Computed values

Task: estimate the GGA-PBE result for a neutral Ge-on-Si antisite (Ge$_{\mathrm{Si}}$) (site 2 of 2) in Pd$_6$GeSi$_2$ (space group P3, trigonal) (27-atom cell, chemical potentials of the pure elements).
Answer: defect formation energy 0.64 eV

Task: estimate the r²SCAN result for the (11-20) surface of Ga5As4Sb (space group R3m) (6.1 Å film).
Answer: calculated smallest direct gap 0.568 eV

Q: What does GGA-PBE give for the (110) surface of 3C-SiC (12.4 Å layer with hydrogen surface passivation)?
A: The distance between the film's outermost nuclei other than H is 10.84 Å and the shortest distance between two atoms other than H is 1.879 Å.

Task: estimate the optB86b-vdW result for TiWSi$_4$ (space group F222, orthorhombic) (remark: doubtful: it includes the strain energy of another functional's geometry).
Answer: energy of formation -0.41 eV per atom